Crystal  Symmetry  System  Functional  Magnetic moment [μB per atom]
NbNiO4(110) surface  I4_1md, No. 109  9.3 Å film  HSE06  0.17